HSE06 predicts that BiLi6La6Sb7 in R3 has a computed band gap of 0.7 eV.
PBEsol+DMFT predicts that Ga2MnO4 (010) in C2/m (7.5 Å thin film) (remark: not the ground state) has a largest lasting moment of a d shell in the paramagnet of 4.856 μB and a largest instantaneous moment of a d shell of 4.871 μB.
PBEsol+DMFT predicts that Fe8Ir in I4/mmm has a largest lasting moment of a d shell in the paramagnet of 0.788 μB, a largest instantaneous moment of a d shell of 1.993 μB and a mass enhancement of the quasiparticles of 2.010.
PBEsol predicts that Al4NiRh2 (10-11) in R-3m (14.1 Å thin film) has a surface energy of 2.1 J/m2.
LAK predicts that HfNiAl5 in P4/mmm has a density of states within about 0.4 eV of the Fermi level of 0.347 states/eV per atom.
HSE06 predicts that a neutral Se-on-S antisite (site 2 of 9) in Sn8Ge2S9Se in P1 (40-atom cell, from the pure elements) (remark: doubtful: it includes the strain energy of another functional's geometry) has a defect formation energy of 0.0 eV.
PBEsol predicts that a neutral vacancy on the Sb sublattice (V_{Sb}) (next to 4 In) in Al2InAs2Sb in P3m1 (48-atom supercell) (remark: doubtful: the moment doesn't fit the electron count, so bands are partly filled on this k-mesh) has a net spin moment of the cell of 0.719 μB and a largest spin moment on one atom of 0.078 μB.
PBEsol gives Sn substituting for Cd in CsCl-type TmCd in Pm-3m (1 in 16) a lattice constant a of 3.702 Å, a mean distance from the doped site to its 8 nearest neighbours of 3.204 Å and a change in volume per atom of 0.180 %.
HSE06 gives the (010) surface of Ta4Ga2N in Pbam (14.7 Å film) a work function of 4.4 eV.
r2SCAN+SOC predicts that ZnAgAuPt (110) in P4mm (6.1 Å thin film) has a work function of 4.8 eV.
r2SCAN predicts that Sn3ZnAu3 in R-3 has a volume of 23 Å³/atom.
r2SCAN gives Zr8Sc in I4/mmm a density of states within about 0.2 eV of the Fermi level of 1.480 states/eV per atom.